## Y₂MgRu₃ [P6₃/mmc]
DFT-r2SCAN results
shear modulus: 24.2 GPa
Young's modulus: 68.2 GPa
Poisson ratio: 0.41
density: 7.49 g/cm³
hydrostatic bulk modulus: 122 GPa
universal anisotropy index: 2.5

## olivine-type NaErGeO₄
r2SCAN shifted to the HSE06 gap results
remark: 4f levels left out
onset of direct absorption at 1 per μm: 5.73 eV
computed onset above band gap: 0.21 eV
onset of direct absorption at 10 per μm: 6.53 eV
direct absorption at 589 nm: 0.00 per μm
efficiency of an ideal solar cell 0.5 μm thick by direct absorption: 0.0 %

## LaPdAuSn2 [P21/m]
DFT-r2SCAN results
formation energy: -0.8 eV/atom

## Y6Ru2Bi [Immm]
DFT-r2SCAN results
mean Bader charge (Y): 1.18 e
mean Bader charge (Ru): -2.57 e
mean Bader charge (Bi): -1.95 e

## Na₄FeI₆F [F4̄3m]
r2SCAN+U+rVV10 results
volume: 40 Å³/atom

## La2Cu4ZnGe3 [P-4m2]
DFT-r2SCAN results
formation energy: -0.5 eV/atom

## Mg₅RhPt₄ [P4/mmm]
DFT-r2SCAN results
permittivity at 633 nm (ε1): -14
permittivity at 633 nm (ε2): 16

## LaY₂SnN [P4/mmm]
DFT-r2SCAN results
mean Bader charge (La): 1.25 e
mean Bader charge (Y): 1.49 e
mean Bader charge (Sn): -2.21 e
mean Bader charge (N): -2.02 e

## K₂ZrRe₂N₆ [C2/m]
DFT-r2SCAN results
energy above hull: 40 meV/atom
cohesive energy: 5.28 eV/atom
density: 5.41 g/cm³
formation energy with spin-orbit coupling: -0.613 eV/atom

## FeCo2InC [P4/mmm]
DFT-r2SCAN results
bulk modulus: 190 GPa

## SrCu₂GaAl [P4/nmm]
DFT-r2SCAN results
colour CIELAB (L*): 88
colour CIELAB (a*): -1
colour CIELAB (b*): 5
colour CIELAB (C*): 5

## Li₂Ba₂Pb₇(P₄O₁₃)₂(P₂O₇)₂ [P1̄]
DFT-r2SCAN results
formation energy: -2.4 eV/atom